First-principles data

Q: What does HSE give for an O vacancy (charge +1; the missing O was bonded to 1 In and 2 Zn; nearest metals Zn at 1.7 Å, In at 2.2 Å, Zn at 2.3 Å, Zn at 3.7 Å and In at 4.0 Å) in low-density amorphous InGaZnO4 (5.24 g/cm³) (remark: not checked against measurements; a learned potential made the glass)?
A: The energy measured from the midpoint of the two neighbouring charge states' energies (never thermodynamically stable if positive) is 1.44 eV.

Q: What does HSE give for an O vacancy holding one H (charge 0; as H on metal; the missing O was bonded to 3 Ga; nearest metals Ga at 1.8 Å, Ga at 2.0 Å, Ga at 2.2 Å, Ga at 3.2 Å and Ga at 3.3 Å) in amorphous Ga2O3 (remark: not checked against measurements; a learned potential made the glass)?
A: The energy measured from the midpoint of the two neighbouring charge states' energies (never thermodynamically stable if positive) is 0.56 eV.

Q: What does HSE give for an O vacancy (charge +1; the missing O was bonded to 2 In and 2 Zn; nearest metals In at 2.3 Å, In at 2.3 Å, Zn at 2.7 Å, Zn at 3.1 Å and In at 3.7 Å) in amorphous phase of In-Ga-Zn-O with 2:1:2 cation stoichiometry (remark: not checked against measurements; a learned potential made the glass; it may ionize in a larger cell)?
A: The energy measured from the midpoint of the two neighbouring charge states' energies (never thermodynamically stable if positive) is 0.36 eV.

Task: estimate the HSE result for an O vacancy (charge +1; the missing O was bonded to 1 In and 3 Zn; nearest metals Zn at 1.7 Å, Zn at 1.7 Å, Zn at 1.9 Å, In at 2.4 Å and Ga at 3.6 Å) in amorphous phase of In-Ga-Zn-O with 1:1:4 cation stoichiometry (remark: not checked against measurements; a learned potential made the glass).
Answer: energy measured from the midpoint of the two neighbouring charge states' energies (never thermodynamically stable if positive) 0.42 eV

Q: What does HSE give for an O vacancy holding one H (charge 0; as H on metal; the missing O was bonded to 1 In and 3 Zn; nearest metals Zn at 1.9 Å, Zn at 2.2 Å, In at 2.2 Å, Zn at 2.4 Å and Zn at 3.2 Å) in amorphous In-Ga-Zn oxide (In:Ga:Zn = 2:1:3) (remark: not checked against measurements; a learned potential made the glass; it may ionize in a larger cell)?
A: The energy measured from the midpoint of the two neighbouring charge states' energies (never thermodynamically stable if positive) is 1.22 eV.

Q: What does HSE give for an O vacancy holding one H (charge 0; as H on metal; the missing O was bonded to 2 In and 1 Ga; nearest metals Ga at 1.6 Å, In at 2.2 Å, In at 2.7 Å, Ga at 3.1 Å and Ga at 3.4 Å) in a-InGaO (In:Ga = 1:2) (remark: not checked against measurements; a learned potential made the glass)?
A: The energy measured from the midpoint of the two neighbouring charge states' energies (never thermodynamically stable if positive) is 0.71 eV.

Task: estimate the HSE result for an O vacancy (charge +1; the missing O was bonded to 2 In and 1 Ga; nearest metals In at 1.8 Å, In at 2.1 Å, Ga at 2.6 Å, Ga at 3.2 Å and Ga at 3.4 Å) in a-InGaO (In:Ga = 2:1) (remark: not checked against measurements; a learned potential made the glass).
Answer: energy measured from the midpoint of the two neighbouring charge states' energies (never thermodynamically stable if positive) 1.09 eV

Task: estimate the HSE result for an O vacancy (charge +1; the missing O was bonded to 1 In, 1 Ga and 1 Zn; nearest metals In at 2.3 Å, Zn at 2.3 Å, Ga at 2.6 Å, Zn at 3.2 Å and Ga at 3.6 Å) in amorphous phase of In-Ga-Zn-O with 1:3:2 cation stoichiometry (remark: not checked against measurements; a learned potential made the glass; it may ionize in a larger cell).
Answer: energy measured from the midpoint of the two neighbouring charge states' energies (never thermodynamically stable if positive) 0.51 eV

Q: What does HSE give for an O vacancy holding one H (charge 0; as H on metal; the missing O was bonded to 2 Ga and 2 Zn; nearest metals Ga at 1.6 Å, Ga at 1.7 Å, Zn at 2.1 Å, Zn at 2.4 Å and Zn at 2.9 Å) in a-GaZnO (Ga:Zn = 1:1) (remark: not checked against measurements; a learned potential made the glass)?
A: The energy measured from the midpoint of the two neighbouring charge states' energies (never thermodynamically stable if positive) is 0.96 eV.

Q: What does HSE give for an O vacancy holding one H (charge 0; as H on metal; the missing O was bonded to 1 In, 1 Ga and 2 Zn; nearest metals In at 2.0 Å, In at 2.0 Å, Zn at 2.1 Å, Ga at 2.6 Å and Zn at 3.3 Å) in amorphous phase of In-Ga-Zn-O with 1:1:2 cation stoichiometry (remark: not checked against measurements; a learned potential made the glass; it may ionize in a larger cell)?
A: The energy measured from the midpoint of the two neighbouring charge states' energies (never thermodynamically stable if positive) is 0.99 eV.

Q: What does HSE give for an O vacancy holding one H (charge 0; as H on metal; the missing O was bonded to 2 In, 1 Ga and 1 Zn; nearest metals In at 1.9 Å, Zn at 2.0 Å, Ga at 2.6 Å, In at 2.6 Å and Zn at 3.0 Å) in amorphous phase of In-Ga-Zn-O with 1:3:6 cation stoichiometry (remark: not checked against measurements; a learned potential made the glass)?
A: The energy measured from the midpoint of the two neighbouring charge states' energies (never thermodynamically stable if positive) is 1.38 eV.

Q: What does HSE give for an O vacancy (charge +1; the missing O was bonded to 1 Ga and 3 Zn; nearest metals Ga at 1.7 Å, Zn at 1.8 Å, Zn at 2.6 Å, Zn at 2.6 Å and Zn at 3.5 Å) in amorphous Ga-Zn oxide (Ga:Zn = 1:2) (remark: not checked against measurements; a learned potential made the glass)?
A: The energy measured from the midpoint of the two neighbouring charge states' energies (never thermodynamically stable if positive) is 0.67 eV.